PBEsol run on Cr impurity at the bcc-Mo Σ13(510)[001] STGB, solute coverage of one atom per 0.76 nm² (remark: the same calculation in r2SCAN missed its lab check) finished: solute binding energy at the most stable site relative to a substitutional site in bulk Mo, negative if bound = -0.47 eV